Simulation summary

With DFT-PBEsol, we obtain for a (100)-oriented ordered Mn2Ga0.5Al2.5 surface [C2/m] (17.7 Å film) a DOS near EF (about ±0.2 eV) of 0.705 states/eV per atom, a spin polarization around the Fermi energy of -16.63 % and a largest local spin magnetic moment μ_spin of 2.986 μ_B.